DFT results

When a Ge dangling bond (backed by two Si and one Ge) near the interface of SiO2 on relaxed Si0.25Ge0.75(001) (1.4 Å into the Si0.25Ge0.75 from interface 1, total charge +1, reaction: Ge-H + H in a bond of the channel → bare Ge + H2) is calculated with HSE06 (remark: one path at one site in one model; this method missed its lab check), the saddle-point energy referenced to the lone neutral dangling bond, a free H2 molecule and a hole at the Si0.25Ge0.75 VBM is 1.08 eV and the final-state energy relative to the isolated neutral dangling bond, gas-phase H2 and a hole at the Si0.25Ge0.75 VBM is 0.19 eV.